DFT results

Compound, Case, Method, Remark, Shortest Hf–I bond [angstrom], Maximum bond distance r_max(Hf–I) [angstrom], Closest Hf–Si contact distance to the surface [angstrom], Longest Hf–Si bond length to the surface [angstrom], Closest Hf–Ni contact distance to the surface [angstrom], Longest Hf–Ni bond length to the surface [angstrom]
pristine (010) facet of Pnma NiSi (smallest lattice constant b), "Hf atom (in HfI2; bonded to 2 I, and to 3 Si and 3 Ni of the surface) of reacted HfI4 (split into HfI2 (on Ni and Si), I (on Ni) and I (on Si)), 0.89 nm⁻² coverage", r²SCAN+rVV10, "the thin slab distorts; the surface is metastable, as it has a lower form; other products may be lower", 2.78, 2.85, 2.52, 2.94, 2.81, 3.06